{"compound": "In₂Mg₂SeS₄", "space_group": "No. 164", "method": "r²SCAN+rVV10", "bulk modulus [GPa]": 43}
{"compound": "Cs2CoF6", "space_group": "Fm-3m", "method": "r²SCAN+U", "bulk modulus [GPa]": 19}
{"compound": "NbCu₂NdBa₂O₈", "space_group": "No. 123", "method": "r²SCAN", "bulk modulus [GPa]": 139}
{"compound": "GaNb4Te8", "space_group": "R3m", "method": "r²SCAN+rVV10", "bulk modulus [GPa]": 62}
{"compound": "Au₂AgHf", "space_group": "No. 59", "method": "r²SCAN", "bulk modulus [GPa]": 155}
{"compound": "AlRhRuZr", "space_group": "No. 216", "method": "r²SCAN", "bulk modulus [GPa]": 205}
{"compound": "SrGeSeO₆", "space_group": "No. 163", "method": "r²SCAN", "bulk modulus [GPa]": 121}
{"compound": "Ga₂Ni₄Y₃", "space_group": "No. 12", "method": "r²SCAN", "bulk modulus [GPa]": 104}
{"compound": "barium selenite", "space_group": "No. 11", "method": "r²SCAN", "bulk modulus [GPa]": 50}
{"compound": "C₂H₁₀MoN₂O₁₀S₂", "space_group": "No. 15", "method": "r²SCAN+U+rVV10", "bulk modulus [GPa]": 30}
{"compound": "indium trifluoride", "space_group": "No. 221", "method": "r²SCAN", "bulk modulus [GPa]": 97}
{"compound": "Sc₃SeS₃", "space_group": "No. 214", "method": "r²SCAN", "bulk modulus [GPa]": 70}
{"compound": "Li3TaO4", "space_group": "Pmn21", "method": "r²SCAN", "bulk modulus [GPa]": 64}
{"compound": "SnAg₃Sr₄", "space_group": "No. 25", "method": "r²SCAN", "bulk modulus [GPa]": 31}
{"compound": "copper iron diselenide", "space_group": "No. 111", "method": "r²SCAN", "bulk modulus [GPa]": 40}
{"compound": "Cu₂SiTe₃", "space_group": "No. 44", "method": "r²SCAN+rVV10", "bulk modulus [GPa]": 62}